First-principles data

Q: What does r2SCAN+rVV10 give for t-phase HfO2 (space group P42/nmc) with 6.25 cation% Sr and 12.5 cation% Nb (stress-free, one quasi-random Hf26Nb4Sr2O64 cell) (remark: the tetragonal cell is distorted, and is tetragonal only on average)?
A: The average QTAIM atomic charge of Nb is 2.86 e, the average QTAIM atomic charge of Hf is 2.73 e, the average QTAIM atomic charge of Sr is 1.60 e and the average QTAIM atomic charge of O is -1.34 e.